When Hf4MnRu3 in P4/mmm is calculated with r2SCAN, the states at Fermi level with spin-orbit coupling is 0.43 per eV per atom and the cohesive energy with spin-orbit coupling is 6.36 eV/atom. When Ba2SrCa3Te6 in C2/m is calculated with r²SCAN+rVV10, the bulk modulus is 37 GPa. When Pd2CuSi4 in R-3m is calculated with r2SCAN, the permittivity at 633 nm (ε1) is -3.1 and the permittivity at 633 nm (ε2) is 17. When Sc2O2Se in P63/mmc is calculated with r²SCAN with spin–orbit coupling, the valence spin splitting is 0.00 meV, the valence spin splitting coefficient α is 0.00 eV Å, the conduction spin splitting is 0.00 meV and the conduction spin splitting coefficient α is 0.00 eV Å. When BaPdTe in I41md is calculated with r²SCAN+rVV10, the electron density of states mass is 0.28 m_e, the effective density of conduction states at 300 K is 3.7e+18 per cm³, the distance to the next conduction band is 0.74 eV, the hole mass is 0.41 m_e, the hole density of states mass is 2.1 m_e and the effective density of valence states at 300 K is 7.5e+19 per cm³. We ran r²SCAN+rVV10 on Ba8BiSb3At4 in R-3m and found that its formation energy is -1.6 eV per atom. When NiRh3Ga4 in Fmmm is calculated with r2SCAN, the states at the Fermi level per eV per atom of its element (Ni 3d) is 0.52, the states at the Fermi level per eV per atom of its element (Rh 4d) is 0.44, the states at the Fermi level per eV per atom of its element (Ga 4s) is 0.047 and the states at the Fermi level per eV per atom of its element (Ga 4p) is 0.19. When Y2NiIrSi4 in Amm2 is calculated with r2SCAN, the wavelength (dip in reflectance) is 650 nm and the reflectance (dip in reflectance) is 46 %.